DFT (r2SCAN) gives FeAl (space group Imma) (+3% biaxial strain in the (001) plane, other dimensions held) a mean distance to the nearest neighbour of 2.513 Å, a shortest distance from Fe to its first shell of neighbours of 2.420 Å and a longest distance from Fe to its first shell of neighbours of 3.228 Å.
DFT (r2SCAN) gives In4AlP4Sb (space group R3m) (on the lattice of In4AlAs4Sb) a mean distance to the nearest neighbour of 2.590 Å and a mean distance from the P site to its 4 nearest neighbours of 2.627 Å.
DFT (r2SCAN) gives Ga₅P₂As₂Sb (space group Imm2, no. 44) (fixed In₅P₂As₂Sb cell) a mean distance to the nearest neighbour of 2.585 Å and a mean distance from the Ga site to its 4 nearest neighbours of 2.650 Å.
DFT (r2SCAN) gives InSbNAs (space group R3m, no. 160) (fixed InGaNAs cell) a mean distance to the nearest neighbour of 2.249 Å and a mean distance from the Sb site to its first shell of neighbours of 2.237 Å.
DFT (r2SCAN) predicts that PbTe₂ (space group I4/mcm, no. 140) (+2.25% shear, axes [110] and [001]) has a mean distance to the nearest neighbour of 2.974 Å, a shortest distance from Pb to its first shell of neighbours of 3.365 Å and a longest distance from Pb to its first shell of neighbours of 3.445 Å.
DFT (r2SCAN) predicts that In3GaSb2As6 (space group P3m1) (on the lattice of In3GaAl2As6) has a mean distance to the nearest neighbour of 2.526 Å and a mean distance from the Sb site to its 4 nearest neighbours of 2.686 Å.
DFT-PBEsol gives Cu₂CoBaO₄ (space group P4/mmm, no. 123) (fixed SrCoCu₂O₄ cell) a mean distance to the nearest neighbour of 1.952 Å and a mean distance from the Ba site to its 8 nearest neighbours of 2.685 Å.
DFT-PBEsol gives BaLi3 (space group Pmmm) (on the lattice of BaMg3) a mean distance to the nearest neighbour of 3.202 Å and a mean distance from the Li site to its first shell of neighbours of 3.388 Å.
DFT (r2SCAN) predicts that ZnNb₃ (space group Pm3̄m, no. 221) (fixed Zr₃Zn cell) has a mean distance to the nearest neighbour of 3.071 Å and a mean distance from the Nb site to its 12 nearest neighbours of 3.071 Å.
DFT (r2SCAN) predicts that PtBe₅ (space group F4̄3m, no. 216) (+3.38% shear, axes [001] and [110]) has a mean distance to the nearest neighbour of 2.202 Å, a shortest distance from Be to its first shell of neighbours of 2.077 Å and a longest distance from Be to its first shell of neighbours of 2.625 Å.
DFT-PBEsol gives AlBN₂ (space group P3m1, no. 156) (+6.75% shear, axes [112̄0] and [11̄00]) a mean distance to the nearest neighbour of 1.618 Å, a shortest distance from B to its first shell of neighbours of 1.516 Å and a longest distance from B to its first shell of neighbours of 1.516 Å.
DFT (r2SCAN) predicts that L21 SnRu₂Zr (under biaxial strain of +1% in the (001) plane, other dimensions fixed) has a mean distance to the nearest neighbour of 2.805 Å, a shortest distance from Zr to its first shell of neighbours of 2.805 Å and a longest distance from Zr to its first shell of neighbours of 2.805 Å.